Simulation summary

crystal, space group, case, theory, closest Al···Al contact [Å], shortest Al–Ti distance [Å], shortest Al–Si distance [Å], closest Ti···Ti contact [Å], shortest Ti–Si distance [Å], closest Si···Si contact [Å]
TiSi2, No. 70, "random substitution of silicon by aluminum, 6.2 defects per 100 lattice sites, i.e. 9% of the Si sublattice", GGA-PBEsol, 2.62, 2.57, 2.53, 3.03, 2.49, 2.49